Computed values

Formula; Case; Method; Remark; Result
a-Al2O3 with OH coverage of 7.2 nm⁻²; Cl atom (bonded to 3 F) of intact adsorbed ClF3, θ = 0.90 nm⁻²; HSE06 ΔSCF on r2SCAN+rVV10 geometries; "not checked against measurements; one small patch, and a learned potential made the glass; the surface is metastable, as it has a lower form; at best metastable, as a reacted form is lower; less sure, as electrons probably drifted into a level that the hole pulls down; functionals disagree widely"; Cl 2p3/2 XPS peak shift in binding energy, referenced to Cl with 3 bonded F neighbours in ClF3 vapour -2.96 eV
pristine RuAl(110); "Cl atom (in Cl4W; bonded to W; one of 2 alike) of reacted WCl6 (split into Cl4W (on Al and Ru) and 2 × Cl (on Al and Ru)), θ = 1.00 nm⁻²"; RPBE ΔSCF on r2SCAN+rVV10 geometries; "not checked against measurements; other products may be lower"; chemical shift of the chlorine 2p3/2 binding energy relative to chlorine bonded to tungsten in WCl6 vapour, corrected by adding the work function of the adsorbate-free surface -2.32 eV